Calculated properties

## GaP (space group F-43m), intrinsic stacking fault on (111), repeated every 44 Å
r2SCAN meta-GGA results
remark: not checked against measurements
computed BGN: 0.039 eV
VBM shift relative to the perfect crystal: 0.023 eV
conduction-band-edge shift with respect to the defect-free crystal, ΔE_CBM: -0.016 eV

## cubic C1 Si1 (space group F-43m), (110) APB, with in-plane displacement from the ideal configuration, biaxial strain ε∥ = +2%, fault repeat distance 29 Å
HSE06 on r²SCAN geometries results
remark: not checked against measurements; a shift away from the gap comes only from the repetition; not converged with the faults' spacing
computed BGN: 0.762 eV
VBM shift relative to the perfect crystal: 0.788 eV
conduction-band-edge shift with respect to the defect-free crystal, ΔE_CBM: 0.026 eV

## cubic Si (space group Fd-3m), coherent twin interface on the (111) plane, 3% compressive strain normal to the plane, including the work done against the constant normal stress, periodic repeat of 34 Å
TASK on r²SCAN geometries results
remark: not checked against measurements; a shift away from the gap comes only from the repetition
computed BGN: -0.021 eV
VBM shift relative to the perfect crystal: -0.009 eV
conduction-band-edge shift with respect to the defect-free crystal, ΔE_CBM: 0.013 eV

## cubic Ge (space group Fd-3m), coherent twin interface on the (111) plane, repeat distance 36 Å
r2SCAN meta-GGA results
remark: not checked against measurements; a shift away from the gap comes only from the repetition
computed BGN: 0.009 eV
VBM shift relative to the perfect crystal: 0.021 eV
conduction-band-edge shift with respect to the defect-free crystal, ΔE_CBM: 0.012 eV

## hexagonal Cd1 S1 (space group P6_3mc), IDB*-type inversion domain boundary on the (11-20) plane, repeat distance 30 Å
TASK on r²SCAN geometries results
remark: not checked against measurements; a shift away from the gap comes only from the repetition
computed BGN: -0.014 eV
VBM shift relative to the perfect crystal: 0.011 eV
conduction-band-edge shift with respect to the defect-free crystal, ΔE_CBM: 0.025 eV

## cubic Ga1 Sb1 (space group F-43m), (111) lamella of four hexagonal-stacked layers, both faces combined, in a supercell with a 57 Å repeat
r2SCAN meta-GGA results
remark: not checked against measurements; a shift away from the gap comes only from the repetition
computed BGN: 0.034 eV
VBM shift relative to the perfect crystal: 0.052 eV
conduction-band-edge shift with respect to the defect-free crystal, ΔE_CBM: 0.018 eV

## cubic B1 P1 (space group F-43m), (110) APB, repeat distance 30 Å
TASK on r²SCAN geometries results
remark: not checked against measurements
computed BGN: 0.169 eV
VBM shift relative to the perfect crystal: 0.028 eV
conduction-band-edge shift with respect to the defect-free crystal, ΔE_CBM: -0.142 eV

## cubic C (space group Fd-3m), coherent twin interface on the (111) plane, 2% biaxial tensile strain in the plane, periodic repeat of 35 Å
TASK on r²SCAN geometries results
remark: not checked against measurements; a shift away from the gap comes only from the repetition
computed BGN: -0.028 eV
VBM shift relative to the perfect crystal: 0.016 eV
conduction-band-edge shift with respect to the defect-free crystal, ΔE_CBM: 0.044 eV

## ZnS (space group F-43m), shifted antiphase boundary on (110), after sliding sideways from the ideal structure, repeated every 31 Å
r2SCAN meta-GGA results
remark: not checked against measurements; a shift away from the gap comes only from the repetition
computed BGN: 0.072 eV
VBM shift relative to the perfect crystal: 0.097 eV
conduction-band-edge shift with respect to the defect-free crystal, ΔE_CBM: 0.024 eV

## hexagonal B1 N1 (space group P6_3mc), extrinsic stacking fault (ESF) on (0001), repeat distance 53 Å
TASK on r²SCAN geometries results
remark: not checked against measurements
computed BGN: 0.340 eV
VBM shift relative to the perfect crystal: 0.012 eV
conduction-band-edge shift with respect to the defect-free crystal, ΔE_CBM: -0.328 eV

## cubic Al1 As1 (space group F-43m), (110) antiphase domain boundary with a lateral shift, after in-plane rigid-body translation from the ideal structure, repeat period 30 Å
TASK on r²SCAN geometries results
remark: not checked against measurements; a shift away from the gap comes only from the repetition
computed BGN: 0.198 eV
VBM shift relative to the perfect crystal: 0.224 eV
conduction-band-edge shift with respect to the defect-free crystal, ΔE_CBM: 0.027 eV

## hexagonal O1 Zn1 (space group P6_3mc), IDB*-type inversion domain boundary on the (10-10) plane, εzz = +3% (z ∥ plane normal), enthalpy at the corresponding fixed σzz, repeat distance 32 Å
r2SCAN meta-GGA results
remark: not checked against measurements; a shift away from the gap comes only from the repetition
computed BGN: 0.010 eV
VBM shift relative to the perfect crystal: 0.020 eV
conduction-band-edge shift with respect to the defect-free crystal, ΔE_CBM: 0.010 eV

## GaN (space group P63mc), inversion domain boundary of the type IDB* on (11-20), repeated every 30 Å
HSE06 on r²SCAN geometries results
remark: not checked against measurements; a shift away from the gap comes only from the repetition
computed BGN: -0.010 eV
VBM shift relative to the perfect crystal: 0.006 eV
conduction-band-edge shift with respect to the defect-free crystal, ΔE_CBM: 0.016 eV

## cubic Te1 Zn1 (space group F-43m), intrinsic stacking fault (ISF) on (111), 3% compressive strain normal to the plane, including the work done against the constant normal stress, periodic repeat of 48 Å
r2SCAN meta-GGA results
remark: not checked against measurements; a shift away from the gap comes only from the repetition
computed BGN: 0.023 eV
VBM shift relative to the perfect crystal: -0.010 eV
conduction-band-edge shift with respect to the defect-free crystal, ΔE_CBM: -0.034 eV

## cubic In1 Sb1 (space group F-43m), coherent twin interface on the (111) plane, rotation twin, 2% biaxial tensile strain in the plane, repeat distance 34 Å
r2SCAN meta-GGA results
remark: not checked against measurements
computed BGN: 0.160 eV
VBM shift relative to the perfect crystal: 0.152 eV
conduction-band-edge shift with respect to the defect-free crystal, ΔE_CBM: -0.008 eV

## GaAs (space group F-43m), inclusion of four hexagonally stacked layers on (111), both faces together, repeated every 52 Å
r2SCAN meta-GGA results
remark: not checked against measurements; a shift away from the gap comes only from the repetition
computed BGN: 0.029 eV
VBM shift relative to the perfect crystal: 0.046 eV
conduction-band-edge shift with respect to the defect-free crystal, ΔE_CBM: 0.018 eV